1. α-nickel(II) sulfide, -2.4% biaxial strain parallel to (0001): LDA lowest ω_opt(Γ) (< 0 if imaginary) 131.4 cm⁻¹
2. B2 ruthenium monosilicide, +2% biaxial strain parallel to (001): r²SCAN lowest ω_opt(Γ) (< 0 if imaginary) 206.8 cm⁻¹
3. MnCu₇As₄ in Amm2: SevenNet-l3i5 (machine-learned potential) lowest ω_opt(Γ) (< 0 if imaginary) 43.74 cm⁻¹
4. SnSi₅C₆ in P3m1: MACE-MPA-0 (machine-learned potential) lowest ω_opt(Γ) (< 0 if imaginary) 84.36 cm⁻¹